{"formula": "LuNiSn4", "sg": "Cmmm", "case": "r2SCAN-optimized geometry with lattice parameters a < c < b", "xc": "DFT-HSE06", "areal ballistic conductance for transport normal to the (001) plane [×10¹⁵ S/m²]": 0.420, "areal ballistic conductance for transport normal to the (100) plane [×10¹⁵ S/m²]": 0.488, "areal ballistic conductance for transport normal to the (010) plane [×10¹⁵ S/m²]": 0.185, "areal ballistic conductance for transport normal to the (110) plane [×10¹⁵ S/m²]": 0.485, "areal ballistic conductance for transport normal to the (101) plane [×10¹⁵ S/m²]": 0.445, "areal ballistic conductance for transport normal to the (011) plane [×10¹⁵ S/m²]": 0.417}
{"formula": "Ti on W's site beside an adatom of H in free-standing monolayer 2H-WS2", "xc": "r²SCAN+rVV10", "remark": "the same atoms are lower as another defect; such values missed their lab check", "(0/-) CTL above the VBM [eV]": 0.74, "(0/-) CTL below the CBM [eV]": 1.23, "vacuum-referenced (0/-1) charge transition level [eV]": -5.21}
{"formula": "CH2C(O)CHC(C)O_ads on molybdenum (321)", "xc": "r²SCAN+rVV10//rev-vdW-DF2", "remark": "the same calculation in rev-vdW-DF2 missed its lab check", "formation energy w.r.t. CH4(g) + H2O(g) + H2(g) [eV]": 3.05}
{"formula": "clean ruthenium (0001) surface", "case": "HfCl4 adsorbed on a full inhibitor layer of 1,2,4-triazole (bound by triazole → C2H3N3*; 3.8 per nm²), simulation cell cross-section 1.57 nm²", "xc": "optB88-vdW//r²SCAN+rVV10", "remark": "not checked against measurements", "ΔE_ads for the molecularly adsorbed state (negative = stable) [eV]": -2.34}
{"formula": "aqueous-phase substitution reaction [Cu(H2O)4]⁺ + NH2OH → [Cu(NH2OH)(H2O)3]⁺ + H2O", "case": "ligand, in any protonation state: hydroxylamine", "xc": "ωB97M-V/C-PCM//B3LYP-D4 with no outer waters", "remark": "the same calculation in ωB97M-V/SMD missed its lab check", "log stability constant (log₁₀ K) at 25 °C": 4.2}
{"formula": "Si(001)-(2×1):H surface with SB steps of the rebonded type, bare only at the reaction site", "case": "reaction SiH3CH3(g) → SiH2CH3* + H* (dissociative adsorption) at the two atoms of the upper terrace's last dimer (bare Si and bare Si), periodic surface cell, 4.73 nm²", "xc": "RPBE//r²SCAN+rVV10", "remark": "not checked against measurements", "adsorption energy of the reactant before it reacts (negative values mean binding) [eV]": 0.06, "energy of reaction, from isolated reactants to product [eV]": -1.77}
{"formula": "gas-phase ligand-exchange reaction Co(CH2CHCH2)(CO)3 + Si2H6 → CoH(CO)3 + CH2CHCH2SiH2SiH3", "xc": "PW6B95-D3(BJ)//ωB97X-D3(BJ)", "remark": "not checked against measurements", "ΔH_r(T = 298 K) [kJ/mol]": 64.2}
{"formula": "Cl atom elimination from HfHCl2 upon gas-phase electron capture to leave the HfHCl⁻ anion", "xc": "ωB97M-V//ωB97X-D3(BJ)", "remark": "not checked against measurements", "thermochemical threshold E_th(0 K) [eV]": 4.36}
{"formula": "LiF (100)", "case": "top Li atom (originally bonded to 5 F) carrying 1 PMe3, 1.18 nm^2 surface supercell", "xc": "r²SCAN+rVV10", "atomic charge of Li from Bader analysis [e]": 0.91, "summed ligand Bader charge [e]": 0.02, "outward shift of the Li atom [Å]": 0.16, "shortest bond length between the Li atom and the surface [Å]": 1.99, "number of remaining Li–surface bonds": 5}
{"formula": "the gas-phase reaction BH2(OEt) → BH2(OH) + C2H4", "xc": "transition-state theory on ωB97M(2)//PBE0-D3(BJ)", "remark": "not checked against measurements", "log10 of the HPL rate constant k∞ in s⁻¹ at 200 °C": -16.3, "log10 of the HPL rate constant k∞ in s⁻¹ at 300 °C": -11.0, "log10 of the HPL rate constant k∞ in s⁻¹ at 400 °C": -7.3}
{"formula": "amorphous In2O3", "case": "In atom (bonded to 5 O; 3.79 Å from the defect) at an O vacancy holding two H (charge 0; as two H on metals; the missing O was bonded to 4 In; nearest metals In at 2.1 Å, In at 2.4 Å, In at 2.7 Å, In at 2.8 Å and In at 3.5 Å)", "xc": "DFT-r2SCAN", "remark": "such values missed their lab check, which had only other elements; a learned potential made the glass; includes a lasting rearrangement of the glass", "C_Q (e²qQ/h) of ¹¹⁵In [MHz]": 169, "η (EFG)": 0.85}
{"formula": "loss of one I from SiI3OC(CH3)(CHC(CH3)(O))* to form SiI2OC(CH3)(CHC(CH3)(O))* and I* on mixed Co/Si-terminated CoSi(100)", "xc": "RPBE//rev-vdW-DF2", "remark": "a lower, chelated state may have been missed", "E_a from the adsorbed reactant [eV]": 0.13}